* interstitial oxygen near the 4H-SiC(11-20)/SiO2 interface, host a-SiO2, depth from interface 1: 0.8 Å, bonded neighbors: 2 Si at q = 0, 2 Si at q = -2: HISS (remark: one site in one model; includes a wider rearrangement of the stack; its rebonding leaves an atom further out short of a bond; the defect moves or rebonds away from this site; not converged with the cell's size; its depth differs with its charge; the same calculation in HSE06 missed its lab check) effective correlation energy U_eff at charge state -1 -0.07 eV
* CuAu-I ordered InGaAs2, Te_As–Vac_Ga center, ordered phase of the alloy, minimum-energy defect configuration at each q: HSE06 (remark: not checked against measurements) minimum eigenvalue of the elastic dipole tensor P(q = -1), electron chemical potential at the VBM (positive for a defect that expands the host) -3.2 eV, intermediate principal double-force moment of the defect (elastic dipole, positive = expansive), charge -1, Fermi level at the top of the valence band 0.2 eV, highest principal component of the elastic dipole tensor, P_max (charge state -1, Fermi level at the valence band maximum, positive for expansion of the host) 0.8 eV
* near-interface V_O–H defect in the m-HfO2(001)/a-SiO2 stack, 2.5 Å inside the m-HfO2 layer, measured from interface 1: HISS (remark: one site in one model; a metastable level in HSE06; a nearby site is lower; a lower state of another sort isn't counted; the same calculation in HSE06 missed its lab check) ε(+1/0) − E_VBM (monoclinic HfO2) 5.37 eV
* dinickel silicide (Ni2Si) in Pnma, No. 62, freestanding 0.74-nm-thick (010)-oriented thin film, thickness of 4 atomic planes: r²SCAN electronic density of states at the Fermi energy, N(E_F) 0.694 states/(eV atom)
* the reaction (CH3)2NNH2* → N(CH3)2* + NH2* on Ru(0001) precovered with 1.3 dmbd per nm², 1.59 nm² cell, dmbd: 2,3-dimethylbutadiene: rev-vdW-DF2 (remark: this method missed its lab check on clean surfaces' barriers) activation barrier relative to the adsorbed reactant 0.32 eV
* divanadium nitride (V2N) in P-31m, No. 162, B bound to the V vacancy: r2SCAN+rVV10 on rescaled r2SCAN geometries (remark: not checked against measurements; the lowest interstitial has a host atom off its site, which may take a high barrier to reach; in the undisturbed crystal it would dissolve less, bind to vacancies more strongly and perhaps move faster) common logarithm of the vacancy content per matrix atom that puts half of the B in B–vacancy complexes at 100 °C -5.7, common logarithm of the vacancy content per matrix atom that puts half of the B in B–vacancy complexes at 400 °C -3.6, common logarithm of the vacancy content per matrix atom that puts half of the B in B–vacancy complexes at 800 °C -2.6
* pristine GaN(10-10), C atom (bonded to O and Co, and to N of the surface) of intact adsorbed CoCp(CO)2, adsorption density 1.01 nm⁻²: r2SCAN ΔSCF on r2SCAN+rVV10 geometries (remark: not checked against measurements; less sure, as electrons probably drifted into a level that the hole pulls down) core-level C 1s binding-energy shift (relative to C bonded to O and Co in gaseous CoCp(CO)2) -0.90 eV, final-state (screening) part of the C 1s shift (relative to C bonded to O and Co in gaseous CoCp(CO)2) -2.00 eV
* α-aluminum(III) oxide in R-3c, No. 167, Ca_Al–Cl_O center, charge +1, spin 1/2, about C1 symmetry, nucleus: O with 3 Al at 1.85 to 1.94 Å, 1 Ca at 2.09 Å and 1 O at 2.09 Å, 2.09 Å from the atom with the most spin: r2SCAN on HSE06 geometries ¹⁷O quadrupolar coupling constant C_Q -5.52 MHz, net unpaired spin inside the atomic Voronoi polyhedron 0.386 electrons
* reaction Ni(EtCp)2* → Ni(cyclo[C(CHCH3)CHCHCHCH])(EtCp)* + H* on Ni/Si-terminated NiSi(111) precovered with 3.9 CH3 per nm², supercell area of 1.54 nm²: harmonic transition-state theory on optB88-vdW//rev-vdW-DF2 (remark: the same calculation in rev-vdW-DF2 missed its lab check on clean surfaces' barriers; may be too fast, as any rise to the separated fragments isn't counted) log10 of the forward rate constant in s⁻¹ at 200 °C 4.7, log10 of the forward rate constant in s⁻¹ at 300 °C 6.2, log10 of the forward rate constant in s⁻¹ at 400 °C 7.3
* aqueous WO2(OH)-OWO2OH + HF reaction (W–O cleavage, WO3 cluster model), 1 further explicit water, [etchant] = 1 M, path with the metal binding the incoming group first: PBE0-D3(BJ)/SMD//B3LYP-D4 (remark: this method missed its lab check; the vibrations don't confirm a saddle; the metal has fewer neighbors than in many solids, so may react far more easily than its film; the metal may hold too few waters; ωB97M-V's barriers on metals are below measured ones; forms with a further bridge, which can be much lower, were left out) Gibbs free energy of activation ΔG‡ at 25 °C for the greatest climb from the reactants or any previously reached minimum 47.9 kJ/mol, per-bond log10 TST rate (rate in s⁻¹) for 1 M etchant at T = 25 °C 4.4
* aqueous ZrF3-OZr(OH)3 + H3PO4 reaction (Zr–O cleavage, ZrO2 cluster model), microsolvated by 3 extra waters, 1 mol/L etchant, metal binds the entering ligand first: r2SCAN-D4/SMD//B3LYP-D4 (remark: this method missed its lab check; the metal has fewer neighbors than in many solids, so may react far more easily than its film; the metal may hold too few waters; ωB97M-V's barriers on metals are below measured ones; forms with a further bridge, which can be much lower, were left out) Gibbs free energy of activation ΔG‡ at 25 °C for the greatest climb from the reactants or any previously reached minimum 44.9 kJ/mol, per-bond log10 TST rate (rate in s⁻¹) for 1 M etchant at T = 25 °C 4.9
* SiO2(101) (α-cristobalite, 4.9 single silanols/nm²), band of the bend of OH bonded to Si (mixed with the Si-O stretch of OH bonded to Si; motion of the slab's own bonds; one mode per cell) at the reacting site after the step O-HfCl3* + H → O-HfCl2* + HCl (earlier: HfCl4 binds at O-H and loses Cl as HCl), 1.6 nm² surface cell: rev-vdW-DF2 (remark: such values missed their lab check in r2SCAN+rVV10; the product may have lower forms) wave number (harmonic) 903 cm-1
* bare Ir(111), band of the antisymmetric C-H stretch of CH3 bonded to Si (6 modes per cell) at the reacting site after the step SiHMe3 → SiMe3* + H*, 1.0 nm² cell: r2SCAN+rVV10 (remark: such values missed their lab check in r2SCAN+rVV10; the product may have lower forms) mean harmonic wavenumber weighted by IR intensity 3063 cm-1, Morse-estimated fundamental ν_01 2932 cm-1, harmonic wavenumber ν̃ of the deuterated analogue (D instead of H) 2265 cm-1
* gaseous FeOBr, name: bromooxoiron: binary-encounter-Bethe (BEB) theory on Hartree-Fock orbitals with an ωB97M-V threshold (remark: not checked against measurements; its ionization threshold is unsure) k_iz (Maxwellian, T_e = 2 eV) 2e-16 m³/s
* zinc blende AlN with P on 8.33% of the anion sites, stress-free, Al48P4N44 cell: r2SCAN+rVV10 effective coordination number of Al 3.8, mean bond length at Al sites 1.914 Å, effective coordination number of N 4.0, mean bond length at N sites 1.905 Å, effective coordination number of P 4.0, mean bond length at P sites 2.232 Å
* Mo(110) (clean), band of the C-H stretch of CH bonded to two C and Co (the lower in wavenumber of 2 such; 2 modes per cell) at the reacting site after the step CoCp(CO)2 → Co(C5H5)(CO)* + CO*, 1.1 nm² surface cell: PBEsol (remark: the product may have lower forms) average length of the bonds undergoing the stretching vibration 1.100 Å
* clean InSb(110), reaction GaCl3(g) → GaCl2* + Cl* (dissociative adsorption; GaCl2 goes to the Sb atom and Cl to the In atom) at two bonded surface atoms (bare In and bare Sb), 1.80 nm² cell: r2SCAN+rVV10 TS distance between the Ga and Sb atoms that become bonded 2.55 Å, TS distance between the Cl and In atoms that become bonded 2.45 Å, transition-state interatomic distance of the Ga–Cl bond broken in the reaction 3.33 Å, lower bound on the imaginary mode frequency at the first-order saddle point 61 cm-1
* V_S + 2H defect close to the a-HfO2/1L-WS2 interface, z = 1.5 Å into the WS2 monolayer, with z = 0 at interface 1: r2SCAN+rVV10 (remark: one site in one model; the passivant doesn't stay bonded at the defect; its depth differs with its charge; not checked against measurements) binding energy (positive if bound) relative to 2 separate atoms of interstitial H 0.4 Å into the monolayer WS2 (Fermi level at the VBM of monolayer WS2) -0.22 eV, binding energy (positive if bound) relative to 2 separate atoms of interstitial H 0.4 Å into the monolayer WS2 (Fermi level at mid-gap of monolayer WS2) -0.22 eV
* sinoite (disilicon dinitride oxide), C_N–C_N center, charge 0, spin 1, about C1 symmetry, nucleus: Si with 1 O at 1.62 Å, 1 N at 1.72 Å and 2 C at 1.81 to 1.82 Å, 1.82 Å from the atom with the most spin: HSE06 (remark: the isotropic part lacks core polarization) weakest principal silicon-29 hyperfine coupling 29.3 MHz, middle principal silicon-29 HFC value by magnitude 31.7 MHz, ²⁹Si A-tensor eigenvalue of greatest magnitude 33.6 MHz
* amorphous In-Ga-Zn-O (In:Ga:Zn = 2:1:1), Zn atom (bonded to 4 O; 3.05 Å from the defect) at an O vacancy holding one H (charge -1; as H on metal; the missing O was bonded to 1 In, 1 Ga and 1 Zn; nearest metals Zn at 1.5 Å, Ga at 1.8 Å, In at 2.0 Å, Ga at 2.7 Å and Zn at 3.5 Å): r²SCAN (remark: not checked against measurements; a learned potential made the glass; the structure isn't a minimum in HSE06; it may ionize in a larger cell; metals trap two of the electrons, and in HSE06 such forms are almost never as stable as charge +1; without the cell's charged background, about 0.2 eV higher per unit of positive charge; with the core hole its sign may differ) initial-state zinc 1s core-electron binding energy minus its mean value in the film without defects 0.04 eV, initial-state Zn 1s core-level binding energy shift relative to the same atom in the defect-free structure -0.03 eV
* free-standing (-111) slab of monoclinic (P21/c) HfO2 with 6 cation layers, H2O coverage of 2 per face, 2 Gd in place of Hf and 1 missing O per 44 Å² cell, dopants in the second cation plane from the surface: one-shot HSE06 on r2SCAN+rVV10 orbitals and geometries (remark: not checked against measurements; sensitive to the arrangement of H; the k-mesh can miss a band edge; 4f levels left out) ionization energy of the surface near the dopants 6.91 eV, ionization potential on the side away from the dopants 7.26 eV, electron affinity of the surface near the dopants 1.11 eV, χ (surface far from the dopants) 1.46 eV, calculated energy gap (counting any surface states) 5.80 eV
* amorphous In-Ga-Zn oxide (In:Ga:Zn = 2:3:1), O atom (bonded to 2 In and 1 Ga; 3.63 Å from the defect) at an O vacancy with one H 2.5 Å away (charge -1; as H on metal; the missing O was bonded to 2 In, 1 Ga and 1 Zn; the metals nearest to the vacant site are In at 1.6 Å, Ga at 1.7 Å, Zn at 2.3 Å, In at 2.6 Å and In at 3.5 Å): r²SCAN (remark: not checked against measurements; a learned potential made the glass; metals trap two of the electrons, and in HSE06 such forms are almost never as stable as charge +1; without the cell's charged background, about 0.2 eV higher per unit of positive charge; with the core hole its sign may differ) initial-state oxygen 1s core-electron binding energy minus its mean value in the film without defects 0.09 eV, initial-state O 1s core-level binding energy shift relative to the same atom in the defect-free structure 0.03 eV
* WF6/CH3-covered tetragonal WSi2(112) (Si-terminated, 4.8 CH3/nm²), supercell area of 1.24 nm²: RPBE//rev-vdW-DF2 (remark: the same calculation in rev-vdW-DF2 missed its lab check on clean surfaces; it binds differently on the clean surface) ΔE_ads relative to the clean surface (positive = weaker adsorption) 0.25 eV
* Ir in place of one Si atom in the top plane of the Si/Ti-terminated Ti5Si3(0001) surface: r2SCAN+rVV10 on rescaled rev-vdW-DF2 geometries (remark: the same calculation in rev-vdW-DF2 missed its lab check on pure metals; the slab may have a lower magnetic state; reference state: run without spin, though it may be magnetic) segregation energy ΔE_seg referenced to a like site 5.1 Å beneath the surface (negative values favour this site) -0.10 eV
* Ga-Zn-O in the amorphous phase (Ga:Zn at. ratio 1:2), O atom (neighbours Zn at 1.80 Å (which has 3 O), Ga at 1.89 Å (4 O), Zn at 1.99 Å (5 O), Zn at 2.16 Å (4 O); 3.59 Å from the defect) at an O vacancy (charge +2; the missing O was bonded to 1 Ga and 3 Zn; nearest metals Zn at 2.5 Å, Zn at 2.7 Å, Zn at 2.8 Å, Zn at 2.9 Å and Ga at 3.0 Å): r²SCAN (remark: not checked against measurements; a learned potential made the glass; includes a lasting rearrangement of the glass; without the cell's charged background, about 0.2 eV higher per unit of positive charge; with the core hole its sign may differ) initial-state oxygen 1s core-electron binding energy minus its mean value in the film without defects -0.01 eV, initial-state O 1s core-level binding energy shift relative to the same atom in the defect-free structure 0.55 eV
* HfO2 with an amorphous structure, one triplet O2 molecule, min.-energy site, 1 cell, d(center–nearest atom) = 1.62 Å in pristine glass, min. contact d(O···Hf) = 2.27 Å: rev-vdW-DF2 on r2SCAN+rVV10 geometries (remark: not checked against measurements; a learned potential made the glass; bonds of the glass change; the search can miss sites where the gas takes an electron or reacts) ΔE_sol (free gas → dissolved state, negative if exothermic) 2.03 eV
* clean AlN(10-10), reaction Si2H6(g) → SiH3* + SiH3* (dissociative adsorption; SiH3 goes to the N atom and SiH3 to the Al atom) at two bonded surface atoms (bare Al and bare N), 1.23 nm² cell: RPBE//r2SCAN+rVV10 (remark: not checked against measurements; other bonds change too) reaction energy ΔE_r with respect to the isolated reactants -1.69 eV
* unmodified rhodium (111), ordered monolayer of the phosphonic acid C6H7O3P (R-PO(OH)2 → RPO3H* + ½ H2, R = phenyl), 4.6 × 10¹⁴ molecules/cm², 2 per cell: BEEF-vdW on rev-vdW-DF2 geometries (remark: this kind of calculation missed its lab check; such changes were mostly too negative) ΔWF upon coating -2.16 eV
* pristine GaAs(110), C atom (bonded to 3 H and C; one of 2 alike) of intact adsorbed iPrOH, adsorption density 0.74 nm⁻²: r2SCAN ΔSCF on r2SCAN+rVV10 geometries (remark: its lab check passed, but had no case like this) C 1s binding energy (referenced to the vacuum level of the adsorbate-free surface, calibrated to one measured line) 290.24 eV
* amorphous In-Ga-Zn oxide (In:Ga:Zn = 5:1:6), In atom (bonded to 6 O; 3.80 Å from the defect) at an O vacancy with one H 3.3 Å away (charge -1; as H on metal; the missing O was bonded to 2 In and 2 Zn; the metals nearest to the vacant site are In at 1.6 Å, Zn at 1.8 Å, Zn at 2.0 Å, Zn at 2.3 Å and Zn at 3.6 Å): HSE06 on r2SCAN geometries (remark: such values missed their lab check, which had only other elements; a learned potential made the glass; it may ionize in a larger cell; metals trap two of the electrons, and in HSE06 such forms are almost never as stable as charge +1; the sign means little, as η is near 1) ¹¹⁵In C_Q 179 MHz
* β-ZrF4(100), ligand transfer F* + In(CH3)3 → CH3* + InF(CH3)2, which hands CH3 to a top Zr atom (originally bonded to 6 F), 1.54 nm² cell: r2SCAN+rVV10 (remark: not checked against measurements) energy of the deepest well located, relative to the separated reactants -1.48 eV, reaction energy from the most strongly bound state found to the separated products 2.52 eV
* an O vacancy near the interface of amorphous Al2O3 on monolayer WSe2, 2.5 Å into the amorphous Al2O3 from interface 2, at a site bonded to 3 Al: r2SCAN+rVV10 (remark: one site in one model; a metastable level in HSE06; not converged with the cell's size; a lower structure may be missing; the same calculation in HSE06 missed its lab check) (+2/+1) charge transition level above the VBM of monolayer WSe2 0.55 eV